First-principles data

PrRhSi (P4/nmm), on the lattice of PrCoSi; r2SCAN meta-GGA; density of states within about 0.2 eV of the Fermi level 0.886 states/eV per atom; spin polarisation near the Fermi level 62.28 %; largest spin moment on one atom 2.062 μB
ScBN2 (C2/m); r2SCAN meta-GGA; lattice constant a 11.15 Å; lattice constant b 2.701 Å; lattice constant c 5.480 Å; density 3.744 g/cm³; mean distance to the nearest neighbour 1.646 Å; β of the conventional cell 115.7 °
Pb3SnTe4 (C2/m); r2SCAN meta-GGA; volume 34.3 Å³ per atom
Ba<sub>3</sub>HfMn<sub>2</sub>O<sub>9</sub> (P-3m1), [0001], [11-20] shear strain component = +1.5%; r2SCAN meta-GGA; calculated band gap 1.69 eV
Y<sub>2</sub>Ga<sub>4</sub>ScAlN<sub>8</sub> (Amm2); HSE06 hybrid DFT; calculated band gap 2.73 eV
Ni<sub>6</sub>CoSi<sub>7</sub> (P4/mmm), (100) plane strained biaxially by -1.5%, remaining dimensions unchanged; HSE06 hybrid DFT; density of states within about 0.4 eV of the Fermi level 0.204 states/eV per atom; energy relative to the unstrained cell 6.540 meV/atom; mean in-plane stress, positive in tension -6.377 GPa
Zn<sub>5</sub>S<sub>2</sub>SeTe<sub>2</sub> (Cm); PET-OMAD-S (machine-learned potential) (remark: without LO-TO splitting); highest zone-center phonon frequency 312 cm⁻¹
Sr<sub>4</sub>SO<sub>3</sub> (P-43m); GGA-PBEsol (remark: doubtful); hole mass (harmonic mean over directions) 3.106 m_e